First-principles data

TaRuBe (P-62m) / r²SCAN / resistivity times mean free path along worst axis 41.6 ×10⁻¹⁶ Ω m²
TiSbS2 (C2/c) / r²SCAN / resistivity times mean free path along worst axis 20.0 ×10⁻¹⁶ Ω m²